Crystal & System & Functional & max. Ta-Br bond length (adsorbate) [Å] \\
\hline
TaBr₅ adsorbed on the Si-terminated TaSi₂(101̄2) surface pre-covered by 6.5 Br nm⁻² & periodic surface cell of 1.53 square nanometres & rev-vdW-DF2 & 2.49 \\